compound  case  method  remark  result
elementary step *SiCl$_{3}$N(C(CH$_{3}$)(NCH(CH$_{3}$)$_{2}$))(CH(CH$_{3}$)$_{2}$) → *SiCl$_{2}$N(C(CH$_{3}$)(NCH(CH$_{3}$)$_{2}$))(CH(CH$_{3}$)$_{2}$) + *Cl on the Co/Si termination of CoSi(100)  -  rev-vdW-DF2  this method missed its lab check  transition-state energy referenced to the vapour-phase reactant -0.37 eV
an isolated pair of neutral Ar and Cd atoms  lowest electronic state found, relative to the separate atoms  scalar-relativistic PBE0  not checked against measurements  interaction potential at an internuclear distance of 2.2 Å 2.067 eV; interaction potential at an internuclear distance of 2.4 Å 1.160 eV; interaction potential at an internuclear distance of 2.6 Å 0.658 eV; interaction potential at an internuclear distance of 2.8 Å 0.372 eV; interaction potential at an internuclear distance of 3 Å 0.207 eV; interaction potential at an internuclear distance of 3.25 Å 0.095 eV